Calculated properties

## Sn5Ge2Si9 (space group P1), As substituting for Ge (next to 1 Ge, 1 Si and 2 Sn), 1 in 4
GGA-PBEsol results
length of lattice vector a: 4.026 angstrom
lattice constant b: 7.231 angstrom
lattice constant c: 13.98 angstrom
doped-site bond distance d$_{avg}$, averaged over the 4 nearest neighbours: 2.547 angstrom
relative change in volume per atom: -0.035 %

## Mg$_6$Pd$_5$Sn (space group C2/m), V$_{Pd}$[0] defect (site 3 of 3), 24-atom cell
OFR2 results
N(E) within ~0.4 eV of E$_F$: 0.350 states/eV per atom

## Sc$_6$Ga$_2$N (space group Fm$\bar{3}$m), Zn$_{Ga}$ defect, 1 in 8
HSE12s results
N(E) within ~0.4 eV of E$_F$: 0.755 states/eV per atom

## SrPt$_2$Ge(11$\bar{2}$0) (space group P6$_3$/mmc), 10.8 Å film
v2-sregTM results
electron work function: 3.84 eV

## Ba$_2$UMnS$_6$ (space group Fm$\bar{3}$m)
r²SCAN results
largest on-site spin moment: 4.160 μ_B
Poisson's ratio from the Hill-averaged bulk and shear moduli: 0.295
longitudinal wave speed c$_L$ in a polycrystal: 4.471 km s⁻¹
polycrystalline transverse sound velocity: 2.412 km s⁻¹
θ$_D$^el: 274.1 K

## Ca$_2$Sc$_2$Sb$_2$P(100) (space group I4/mmm), 9.7 Å film
SG4 results
theoretical band gap: 0.00 eV

## Mg$_2$ZnSSe$_2$(100) (space group Cmc2$_1$), 12.3 Å film
rev-vdW-DF2 results
remark: doubtful: it includes the strain energy of another functional's geometry
surface energy σ: 0.56 J/m^2

## Mo$_2$S$_2$SeTe (space group C2/m), 2D form, 3 layers
optB86b-vdW results
remark: doubtful
ionization potential (IP): 4.81 eV

## K2NiF4-type Ca$_2$SiO$_4$(100) (space group I4/mmm), 7.1 Å film
GGA-PBEsol results
ionization potential (IP): 4.15 eV

## YPd$_4$Al$_3$ (space group R$\bar{3}$m), V$_{Al}$[0] defect (7-fold site), 32-atom cell
HSE results
N(E) within ~0.4 eV of E$_F$: 0.356 states/eV per atom

## In$_3$GaPAs$_3$ (space group Cm)
HSE results
theoretical band gap: 0.54 eV

## Ni$_7$GaAs$_2$(100) (space group I4/mmm), 7.2 Å film
r²SCAN results
remark: doubtful: the cells may differ in a second way, such as a distortion that only some of them made, so their differences needn't come from the stated change
electron work function: 4.68 eV